Task: estimate the PBE0-D3(BJ)/SMD//B3LYP-D4 result for HF attack on a Ga(OH)$_{2}$(H$_{2}$O)-NH$_{2}$ cluster representing GaN with Ga–N bond rupture in aqueous medium (extra explicit waters: 3, etchant: 1 M, path: new group binds to the metal first) (remark: this method missed its lab check; includes the metal's uptake of water; the metal may hold too few waters).
Answer: free energy of the pre-reaction complex with respect to the isolated reactants at 25 °C 2.0 kJ mol⁻¹

Q: What does ωB97M-V/C-PCM//B3LYP-D4 give for the aqueous TaO(OH)$_{2}$-OTaO(OH)$_{2}$ + H$_{2}$PO$_{4}$⁻ reaction (Ta–O cleavage, Ta$_{2}$O$_{5}$ cluster model) (extra explicit waters: 3, etchant: 1 M, path: new group binds to the metal first) (remark: this method missed its lab check; includes the metal's uptake of water; the metal may hold too few waters; forms with a further bridge, which can be much lower, were left out)?
A: The free energy of the pre-reaction complex with respect to the isolated reactants at 25 °C is -125.3 kJ mol⁻¹, the activation free energy from the separated reactants to the first transition state (Ta–O bond formation) at 25 °C is -113.7 kJ mol⁻¹, the Gibbs energy change at 25 °C from the separated reactants to the first intermediate (bond uncleaved, metal bearing a new group other than water) is -167.7 kJ mol⁻¹, the TS2 free energy referenced to the free reactants (H-transfer step, T = 25 °C) is -143.1 kJ mol⁻¹, the Gibbs free energy of the second intermediate (bond intact, new non-water ligand on the metal) relative to the separated reactants at 25 °C is -148.2 kJ mol⁻¹ and the Gibbs free energy of TS3 (Ta-O bond cleavage) relative to the separated reactants at 25 °C is -111.7 kJ mol⁻¹.

Task: estimate the ωB97M-V/SMD//B3LYP-D4 result for the solution-phase oxidation by HO$_{2}$⁻ of the Si–Si linkage in SiF$_{3}$–SiH(SiH$_{3}$)$_{2}$ (a cluster mimicking silicon, with water as solvent) (stepwise oxidation mechanism, 3 additional explicit waters, etchant concentration 1 mol/L) (remark: this method missed its lab check).
Answer: free energy of the pre-reaction complex with respect to the isolated reactants at 25 °C 11.3 kJ mol⁻¹, ΔG(separated reactants → intermediate adduct) at 25 °C -59.9 kJ mol⁻¹, ΔG(TS2) vs. separated reactants (Si–O formation, Si–Si and O–O scission, H transfer, 25 °C) -16.1 kJ mol⁻¹ and free energy of the product complex with respect to the isolated reactants at 25 °C -588.0 kJ mol⁻¹

Q: What does ωB97M-V/C-PCM//B3LYP-D4 give for the Sn–O bond-breaking reaction of H$_{2}$SO$_{4}$ with the Sn(CH$_{3}$)(OH)$_{2}$-OSn(OH)$_{2}$CH$_{3}$ cluster (Sn-oxo photoresist model) in water (explicit solvation by 3 extra waters, 1 molar etchant in preassociated form, bond from metal to entering group formed first) (remark: this method missed its lab check; includes the metal's uptake of water; the metal may hold too few waters; forms with a further bridge, which can be much lower, were left out)?
A: The free energy of the pre-reaction complex with respect to the isolated reactants at 25 °C is -79.9 kJ mol⁻¹ and the activation free energy from the separated reactants to the first transition state (Sn–O bond formation) at 25 °C is -60.3 kJ mol⁻¹.